DFT results

GGA-PBEsol predicts that GeSi (001) in P4122 (6.9 Å film with H-terminated surfaces) has an EA of 3.57 eV.
DFT-LDA gives the (100) surface of CuIn2AsSe2 in I-4m2 (6.3 Å film) (remark: doubtful: it includes the strain energy of another functional's geometry) a surface energy σ of 0.62 J/m².
GGA-PBEsol gives the point defect Hf_Nb in Co8MoNb2Ta in P-4m2 (1 in every 4 substituted) (remark: doubtful) a total spin moment ms of the cell of 3.035 μB.
HISS predicts that C4P2Sn2Ti7W in Cm (short dopant–dopant distance) has a density of states within about 0.4 eV of the Fermi energy of 0.292 states/eV per atom.
MACE-MPA-0 (machine-learned potential) predicts that the neutral point defect Va_O (site 2 of 3) in O5Sc6 in C2/m (supercell size: 33 atoms, chemical potential limit: O-rich) has an energy of formation of 6.03 eV.
r²SCAN predicts that Sc substituting for Ta (site 1 of 2) in Hf3Ta2NbC6 in P3m1 (1 in 6) has a density of states within about 0.4 eV of the Fermi energy of 0.238 states/eV per atom.
DFT-LDA gives the point defect N_S (3-fold site) in CuHfS3Tl in Cmcm (1 in every 18 substituted) (remark: doubtful: it includes the strain energy of another functional's geometry) a substitution energy E_sub of 1.40 eV.
MACE-MPA-0 (machine-learned potential) gives FeGe in Pm-3m a G_Hill of 72.71 GPa, an aggregate Young's modulus Y (VRH) of 194.7 GPa, a C11 of 315.1 GPa, a C12 of 144.8 GPa, a C44 of 65.44 GPa and a Poisson's ratio (Voigt–Reuss–Hill average) of 0.339.
r²SCAN+SOC predicts that MoTa5 in P4/mmm has a density of states within about 0.2 eV of the Fermi energy of 1.114 states/eV per atom.
GGA-PBEsol predicts that AlInSe2 (11-20) in R3m (t_film = 7.4 Å) has a mean distance to the closest neighbouring atom of 2.566 angstrom, a film thickness t from the outermost nuclear positions of 6.838 angstrom and a shortest nearest-neighbor distance of 2.408 angstrom.
HSE gives Ag2HgSe3SiTe in Cm a cell parameter a of 8.505 angstrom, a length of lattice vector b of 8.375 angstrom, a unit-cell parameter c of 7.421 angstrom, a crystallographic density Dx of 6.138 g cm⁻³, a mean distance to the closest neighbouring atom of 2.462 angstrom and a ∠(a, c) of the conventional cell of 124.1 degrees.
r²SCAN gives the neutral point defect Al_Ag (next to 2 Ag, 5 Al and 5 Co) in Ag2Al3Co3 in C2 (32-atom cell, μi = μi(pure element)) an energy of formation of -0.91 eV.